DFT results

Q: What does r2SCAN+rVV10 give for AgSbTe2 (space group R3m)?
A: The shear elastic modulus is 8 GPa and the modulus of elasticity in tension is 23 GPa.

Q: What does r2SCAN give for monoclinic HgZn4Ga16Ge3As24 (space group P2)?
A: The shear elastic modulus is 37 GPa and the modulus of elasticity in tension is 95 GPa.

Q: What does r2SCAN+rVV10 give for monoclinic CsGaC7Sb2 (space group C2/m)?
A: The shear elastic modulus is 37 GPa and the modulus of elasticity in tension is 91 GPa.

Q: What does r2SCAN give for Zr2RuSb2 (space group F-43m)?
A: The shear elastic modulus is 50 GPa and the modulus of elasticity in tension is 131 GPa.

Task: estimate the r2SCAN+rVV10 result for orthorhombic Rb2ZnBeFeTe4 (space group I222).
Answer: shear elastic modulus 12 GPa and modulus of elasticity in tension 31 GPa

Q: What does r2SCAN+U+rVV10 give for monoclinic Cu2Ti3O8 (space group C2/m)?
A: The shear elastic modulus is 68 GPa and the modulus of elasticity in tension is 178 GPa.

Q: What does r2SCAN give for monoclinic Na2Li2Sr2CaSi2N6 (space group Cm)?
A: The shear elastic modulus is 42 GPa and the modulus of elasticity in tension is 104 GPa.

Q: What does r2SCAN+rVV10 give for monoclinic Ca2FeGaO6 (space group P21/c)?
A: The shear elastic modulus is 94 GPa and the modulus of elasticity in tension is 242 GPa.